BiAu₂La₂ (space group P4/mbm)
functional: r²SCAN+rVV10
DOS at EF with SOC: 0.46 per eV per atom

NpB₆ (space group Pm3̄m)
functional: r2SCAN
DOS at EF with SOC: 0.23 per eV per atom